rigid-ion Morse (force field) gives GeO$_{8}$SiTi$_{2}$ (Immm) ((001) plane strained biaxially by +0.5%) an energy difference ΔE with respect to the unstrained lattice of 0.928 meV/atom and an average in-plane normal stress (+ tensile, − compressive) of 3.063 GPa.
GFN1-xTB (tight binding) gives GeN$_{4}$Si$_{2}$ (Pm) (sheared by +3.38% between the [001] and [010] axes) an energy difference ΔE with respect to the unstrained lattice of 2.640 meV/atom and a tangential stress of 2.117 GPa.
rev-vdW-DF2 predicts that a 2D sheet of Mo$_{2}$S$_{6}$W (strained +0.8% along both in-plane axes) has an energy difference ΔE with respect to the unstrained lattice of 2.048 meV/atom and a mean in-plane 2D stress (positive = tensile) of 1.388 N/m.
PBEsol gives C$_{2}$SiZr (P6$_{3}$mc) ((0001) plane strained biaxially by +3%) an energy difference ΔE with respect to the unstrained lattice of 22.02 meV/atom and an average in-plane normal stress (+ tensile, − compressive) of 8.555 GPa.
PET-OMat-S (machine-learned potential) gives CdPb$_{3}$SeTe$_{3}$ (Pmmm) (-3.6% uniaxial deformation along [010]) an energy difference ΔE with respect to the unstrained lattice of 12.97 meV/atom and a uniaxial stress (tension positive) of -3.832 GPa.
PBEsol predicts that In2GeSiO7 (Cm) (+0.8% biaxial strain in the (001) plane) has an energy difference ΔE with respect to the unstrained lattice of 0.644 meV/atom and an average in-plane normal stress (+ tensile, − compressive) of 1.272 GPa.
PBE+D3(BJ) gives SiO2 (Fd-3m) (+1.2% uniaxial strain along [001]) an energy difference ΔE with respect to the unstrained lattice of 0.594 meV/atom and a uniaxial stress (tension positive) of 0.923 GPa.
PET-MAD-S 1.6 (machine-learned potential) gives MoSi$_{8}$Ti$_{2}$V (C222) (sheared by +2.25% between the [100] and [001] axes) an energy difference ΔE with respect to the unstrained lattice of 2.661 meV/atom and a tangential stress of 2.957 GPa.
SevenNet-0 (machine-learned potential) predicts that SeTeZn$_{2}$ (R3m) (+2% uniaxial deformation along [0001]) has an energy difference ΔE with respect to the unstrained lattice of 2.089 meV/atom and a uniaxial stress (tension positive) of 1.269 GPa.
SevenNet-l3i5+D3(BJ) (machine-learned potential) gives Ge$_{2}$N$_{4}$Si (Pm) ((001) plane strained biaxially by +2%) an energy difference ΔE with respect to the unstrained lattice of 9.606 meV/atom and an average in-plane normal stress (+ tensile, − compressive) of 6.439 GPa.
PBE predicts that β-N$_{4}$Sn$_{3}$ ((11$\bar{2}$0) plane strained biaxially by +2%) has an energy difference ΔE with respect to the unstrained lattice of 6.609 meV/atom and an average in-plane normal stress (+ tensile, − compressive) of 3.080 GPa.
PBE gives HfO$_{8}$Zr$_{3}$ (P1) (uniaxially strained by +3% along [001], zero transverse strain) an energy difference ΔE with respect to the unstrained lattice of 8.832 meV/atom and a uniaxial stress (tension positive) of 8.213 GPa.
PET-MAD-S 1.6 (machine-learned potential) predicts that GeN$_{8}$Si$_{5}$ (Pm) (-1.5% uniaxial deformation along [100]) has an energy difference ΔE with respect to the unstrained lattice of 2.146 meV/atom and a uniaxial stress (tension positive) of -4.203 GPa.
MACE-MPA-0 (machine-learned potential) predicts that B1 AsTb (-0.5% uniaxial deformation along [110]) has an energy difference ΔE with respect to the unstrained lattice of 0.216 meV/atom and a uniaxial stress (tension positive) of -0.551 GPa.
PBEsol gives BaCaTi2O6 (P4/mmm) (uniaxially strained by +0.75% along [100]) an energy difference ΔE with respect to the unstrained lattice of 0.493 meV/atom and a uniaxial stress (tension positive) of 1.954 GPa.
MACE-MPA-0 (machine-learned potential) predicts that Ir$_{2}$Pd$_{3}$ (Immm) (sheared by +1.2% between the [001] and [100] axes) has an energy difference ΔE with respect to the unstrained lattice of 0.377 meV/atom and a tangential stress of 0.680 GPa.
PBE+D3(BJ) gives Mo3ReS5Se3 (Pm) (uniaxially strained by +2% along [010]) an energy difference ΔE with respect to the unstrained lattice of 2.706 meV/atom and a uniaxial stress (tension positive) of 2.349 GPa.
PBE gives C$_{2}$SiSn (P6$_{3}$mc) (-2.4% biaxial strain parallel to (0001), zero out-of-plane strain) an energy difference ΔE with respect to the unstrained lattice of 20.91 meV/atom and an average in-plane normal stress (+ tensile, − compressive) of -10.91 GPa.
MACE-MPA-0 (machine-learned potential) gives IrAl (P3m1) (-3% biaxial strain in the (0001) plane) an energy difference ΔE with respect to the unstrained lattice of 29.96 meV/atom and an average in-plane normal stress (+ tensile, − compressive) of -12.00 GPa.
PET-MAD-S 1.6 (machine-learned potential) gives B$_{8}$N$_{7}$P (Cm) (-0.8% uniaxial deformation along [100]) an energy difference ΔE with respect to the unstrained lattice of 1.052 meV/atom and a uniaxial stress (tension positive) of -6.492 GPa.
SevenNet-0 (machine-learned potential) gives Cu$_{2}$SSe (P3m1) ((0001) plane strained biaxially by -1.5%) an energy difference ΔE with respect to the unstrained lattice of 3.290 meV/atom and an average in-plane normal stress (+ tensile, − compressive) of -1.638 GPa.
Tersoff (force field) gives Ge5Si11 (Pm) (-1% biaxial strain in the (001) plane) an energy difference ΔE with respect to the unstrained lattice of 2.728 meV/atom and an average in-plane normal stress (+ tensile, − compressive) of -2.122 GPa.
PBE+D3(BJ) gives GeO$_{8}$SiSn$_{2}$ (Cmm2) (-4.5% uniaxial deformation along [001]) an energy difference ΔE with respect to the unstrained lattice of 27.44 meV/atom and a uniaxial stress (tension positive) of -19.03 GPa.
PET-OMat-S+D3(BJ) (machine-learned potential) predicts that CuPt-ordered AlInP$_{2}$ (+0.75% uniaxial deformation along [11$\bar{2}$0]) has an energy difference ΔE with respect to the unstrained lattice of 0.371 meV/atom and a uniaxial stress (tension positive) of 0.698 GPa.
SCAN predicts that GeN$_{2}$OSi (Cm) ((001) plane strained biaxially by -1.2%) has an energy difference ΔE with respect to the unstrained lattice of 3.200 meV/atom and an average in-plane normal stress (+ tensile, − compressive) of -3.584 GPa.
PBE+D3(BJ) gives GaIn$_{3}$SSe$_{3}$ (P3m1) (uniaxially strained by +2.4% along [11$\bar{2}$0], zero transverse strain) an energy difference ΔE with respect to the unstrained lattice of 3.313 meV/atom and a uniaxial stress (tension positive) of 1.624 GPa.
MACE-MPA-0 (machine-learned potential) predicts that AlNbO$_{6}$Pb$_{2}$ (P4/mmm) (+3.6% biaxial strain parallel to (110), zero out-of-plane strain) has an energy difference ΔE with respect to the unstrained lattice of 36.50 meV/atom and an average in-plane normal stress (+ tensile, − compressive) of 11.74 GPa.
r²SCAN+SOC gives rutile O$_{2}$Sn (+2% biaxial strain parallel to (110), zero out-of-plane strain) an energy difference ΔE with respect to the unstrained lattice of 16.44 meV/atom and an average in-plane normal stress (+ tensile, − compressive) of 10.35 GPa.
SevenNet-0 (machine-learned potential) predicts that CuZr (Pm$\bar{3}$m) (-0.5% uniaxial deformation along [110]) has an energy difference ΔE with respect to the unstrained lattice of 0.051 meV/atom and a uniaxial stress (tension positive) of -0.186 GPa.
GFN1-xTB (tight binding) predicts that Al$_{6}$As$_{5}$Sb (P3m1) (+1% biaxial strain parallel to (0001), zero out-of-plane strain) has an energy difference ΔE with respect to the unstrained lattice of 2.085 meV/atom and an average in-plane normal stress (+ tensile, − compressive) of 1.463 GPa.
rev-vdW-DF2 predicts that GePbSn$_{2}$ (P3m1) (uniaxially strained by -3% along [0001], zero transverse strain) (remark: doubtful) has an energy difference ΔE with respect to the unstrained lattice of 7.112 meV/atom.
PBE+D3 gives MgGeN2 (P3m1) (-1.6% uniaxial strain along [0001]) an energy difference ΔE with respect to the unstrained lattice of 2.610 meV/atom and a uniaxial stress (tension positive) of -4.150 GPa.